{"compound": "CBr₃F (tribromofluoromethane)", "space_group": "Pnma", "system": "at 3 GPa", "method": "PET-OMAD-S+D3(BJ) (machine-learned potential)", "atomic volume [Å3/atom]": 20.5}
{"compound": "IrCo3Pt", "space_group": "R3m", "method": "SevenNet-l3i5 (machine-learned potential)", "atomic volume [Å3/atom]": 13.0}